First-principles data

1. Cu3Al (space group Pmmn), (100) surface, 8.3 Å film: LDA near-Fermi-level density of states (DOS, window half-width ≈ 0.2 eV) 0.380 states/eV per atom
2. A-type Ce2O3(0001) slab, t_film = 11.9 Å: revPBE near-Fermi-level density of states (DOS, window half-width ≈ 0.2 eV) 2.040 states/eV per atom, electron spin polarization in an energy window around E_F 98.43 %, maximum local spin moment 0.854 Bohr magnetons
3. MoPt (space group Pmma), (001) surface, 19.6 Å film: LDA near-Fermi-level density of states (DOS, window half-width ≈ 0.2 eV) 0.760 states/eV per atom
4. BiSn, (001)-oriented film, around 10 Å in thickness: r²SCAN near-Fermi-level density of states (DOS, window half-width ≈ 0.2 eV) 0.506 states/eV per atom
5. HfS2Te2Zr (space group Pm, no. 6), 2D sheet, 2 ML: PBE+D3(BJ) near-Fermi-level density of states (DOS, window half-width ≈ 0.2 eV) 0.200 states/eV per atom
6. α-NiS(10-10) slab, t_film = 9.0 Å: PBE near-Fermi-level density of states (DOS, window half-width ≈ 0.2 eV) 0.748 states/eV per atom
7. face-centered cubic Ir(1 1 0) slab, t_film = 16.3 Å: r²SCAN near-Fermi-level density of states (DOS, window half-width ≈ 0.2 eV) 1.138 states/eV per atom
8. CNNbZr(1 1 0) slab (space group P4/mmm, no. 123), t_film = 6.7 Å: LDA near-Fermi-level density of states (DOS, window half-width ≈ 0.2 eV) 0.442 states/eV per atom